| Formula | Case | Functional | Remark | Result |
|---|---|---|---|---|
| tetragonal P42/nmc ZrO<sub>2</sub> with Tb substituting 18.8% of the cation sites and charge-compensating vacancies on 4.69% of the O sites | σ = 0, single SQS configuration, Zr<sub>26</sub>Tb<sub>6</sub>O<sub>61</sub> | r2SCAN+rVV10 | nearer to cubic than to tetragonal | CN_eff(Tb) 7.8; mean bond length around Tb 2.341 angstrom; CN_eff(Zr) 6.7; mean bond length around Zr 2.157 angstrom; CN_eff(O) 3.5; mean bond length around O 2.183 angstrom |
| antipolar orthorhombic (Pbca) Hf0.5Zr0.5O2 with Tb on 18.8% of the cation sites and compensating vacancies on 4.69% of the O sites | stress-free, one quasi-random Hf13Zr13Tb6O61 cell | r2SCAN+rVV10 | the antipolar phase is strongly distorted; a more distorted form of the stress-free antipolar phase is lower | CN_eff(Tb) 6.7; mean bond length around Tb 2.307 angstrom; CN_eff(Hf) 6.6; mean bond length around Hf 2.132 angstrom; CN_eff(Zr) 6.5; mean bond length around Zr 2.142 angstrom |